First-principles data

otherwise Br-covered Si(001)-2×1, reaction SiHCl3(g) → SiHCl2* + Cl* (dissociative adsorption) at the two atoms of one dimer (bare Si and bare Si), 2.36 nm² cell / r2SCAN+rVV10 (remark: this method missed its lab check on barriers) / activation barrier (from the adsorbed state) 0.32 eV / transition-state energy (relative to the separated reactants) -0.27 eV / reverse barrier 1.73 eV / overall barrier (largest rise from any state to a later one) 0.32 eV
methylated a-SiO2 representing SiOCH, with surface densities of 2.8 nm⁻² for Si-CH3 and 1.4 nm⁻² for OH, reaction O-H* + TiI4 → O-TiI3* + HI, 1.45 nm² cell / optB88-vdW//r2SCAN+rVV10 (remark: r2SCAN+rVV10 missed its lab check on barriers; one patch of a glass that a learned potential made; the slab may have a lower form) / activation barrier (from the adsorbed state) 0.52 eV / transition-state energy (relative to the separated reactants) -0.27 eV
surface-fluorinated bixbyite In2O3(111) (F coverage: 3.4 atoms/nm²), ligand transfer F* + HI → I* + HF, which hands I to a top In atom (originally bonded to 3 O and 3 F), 1.78 nm² cell / rev-vdW-DF2//r2SCAN+rVV10 (remark: r2SCAN+rVV10 missed its lab check on barriers) / activation barrier (from the adsorbed state) 0.56 eV / transition-state energy (relative to the separated reactants) 0.31 eV / reverse barrier (from the adsorbed products) 1.84 eV / overall barrier (largest rise from any state to a later one, desorption included) 0.93 eV
β-Si3N4(0001) with surface densities of 6.0 NH2/nm² and 6.0 NH/nm², etch step (*N)2(*NH)SiF + H2O(g) → (*N)2SiF(OH)···*NH2 (H2O adding across the Si-N back bond (to *NH)), 1.50 nm² cell / ωB97M-V//r2SCAN+rVV10 with a CCSD(T) cluster correction (remark: r2SCAN+rVV10 missed its lab check on barriers) / activation barrier (from the adsorbed state) 1.90 eV / transition-state energy (relative to the separated reactants) 1.49 eV / reverse barrier 0.81 eV